First-principles data

Ga2O3 (space group P63/mmc), (0001) surface / r²SCAN (remark: may be polar) / surface formation energy: 1.93 J m-2
Ta4PtZn2(021) surface (space group Cmmm) / r²SCAN / surface formation energy: 2.41 J m-2
aluminum tantalate(110) surface (space group P2/c) / r²SCAN / surface formation energy: 1.43 J m-2
MgGeO3 (space group C2/m), (100) surface / PBEsol / surface formation energy: 0.35 J m-2
MgMo6O12 (space group R-3), (21-31) surface / r²SCAN / surface formation energy: 1.11 J m-2
RhZnP (space group Pnma), (100) surface / r²SCAN / surface formation energy: 0.75 J m-2
CaScO2(10-14) surface (space group R-3m) / r²SCAN / surface formation energy: 0.84 J m-2
CuAl31As31At(01-12) surface (space group R3m) / r²SCAN / surface formation energy: 0.81 J m-2
Ta2Os(001) surface (space group I4/mmm) / r²SCAN / surface formation energy: 3.05 J m-2
K2F(10-14) surface (space group P63/mmc) / r²SCAN / surface formation energy: 0.10 J m-2
LiSrP (space group P63/mmc), (10-11) surface / r²SCAN / surface formation energy: 0.75 J m-2
WCoSi(100) surface (space group Ama2), no spin / r²SCAN / surface formation energy: 3.07 J m-2
Ca2TeSe (space group Pmmn), (102) surface / r²SCAN+rVV10 / surface formation energy: 0.49 J m-2
pyrite iron disulfide(211) surface (space group Pa-3), no spin / r²SCAN (remark: may be polar) / surface formation energy: 1.51 J m-2
pseudobrookite-type Sc2TiO5(100) surface / r²SCAN+rVV10 / surface formation energy: 1.11 J m-2
Y5SiSe4(103) surface (space group Immm) / r²SCAN / surface formation energy: 0.83 J m-2
Mg2SnSiP4(110) surface (space group I-4) / r²SCAN / surface formation energy: 0.85 J m-2
NiIr7(211) surface (space group Fm-3m) / r²SCAN / surface formation energy: 2.90 J m-2
K7AsTeS(20-21) surface (space group P63mc) / r²SCAN+rVV10 (remark: may be polar) / surface formation energy: 0.31 J m-2
BeCr2O4 (space group Pnma), (100) surface / r²SCAN / surface formation energy: 2.07 J m-2
Ti6Al2Ge4C3(001) surface (space group C2/c) / r²SCAN / surface formation energy: 1.48 J m-2
Na7EuBe8SiO4(AsO4)7(010) surface (space group P1) / r²SCAN / surface formation energy: 0.72 J m-2
Zr2ON2(310) surface (space group C2/c) / PBEsol / surface formation energy: 1.60 J m-2
ScNb2AlB4(0001) surface (space group P63/mmc) / r²SCAN / surface formation energy: 2.53 J m-2